With HSE06 (partly with r2SCAN force constants) + T-matrix and Boltzmann transport, we obtain for Re incorporated on the Mg sublattice in MgO ([defect] = 1×10²⁰ cm⁻³, q = -1, ignoring scattering from mobile carriers) (remark: the same calculation in r2SCAN missed its lab check on dopants that give free carriers; the defect's scattering is probably a little low) a lattice thermal conductivity at 300 K (free paths limited by boundaries to 20 nm) of 15.3 W/(m K), a lattice thermal conductivity at 300 K (free paths limited by boundaries to 100 nm) of 21.8 W/(m K) and a lattice thermal conductivity at 300 K (free paths limited by boundaries to 1000 nm) of 27.1 W/(m K).
With ωB97M-V/SMD//B3LYP-D4, we obtain for the aqueous cleavage of the Si-O bond of SiF-O at a corner of the prism Si6O9, on the edge between its two triangles, whose other corners bear H (a cluster model of SiO2) by HF with H3O⁺ (explicit solvation by 3 extra waters, 1 molar etchant in preassociated form, associative channel) (remark: this method missed its lab check) a gas-phase electronic part of the Gibbs energy barrier at 25 °C of -37.2 kJ/mol, a continuum solvation part of the Gibbs energy barrier at 25 °C of 30.5 kJ/mol, a zero-point part of the Gibbs energy barrier at 25 °C of 13.5 kJ/mol, a thermal enthalpy part of the Gibbs energy barrier at 25 °C of 1.3 kJ/mol and an entropic (-TΔS) part of the Gibbs energy barrier at 25 °C of 55.1 kJ/mol.